Computed values

When an O vacancy close to the interface of polar 4H-SiC surfaces with nitrided SiO2 (0.9 Å into the amorphous SiO2 from interface 1, the Si face, (0001), of 4H-SiC against nitrided SiO2) is calculated with HISS (remark: one site in one model; shallow levels aren't counted), the trap charge state in equilibrium with E_F at E_v of 4H-SiC is 2 e and the stable charge state at the CBM of 4H-SiC is 0.00 e.